At the r2SCAN+SOC level, a neutral ruthenium-on-copper antisite in Ru$_2$NiCu (#123) (36-atom cell, chemical potentials of the pure elements) shows an E$_f$ of -0.2 eV.
According to MACE-MPA-0 (machine-learned potential), a nitrogen-for-sulfur substitution (4-fold site) in Sc$_2$MnS$_4$ (#12) (1 out of 16) has a ΔE$_{sub}$ of 1.5 eV.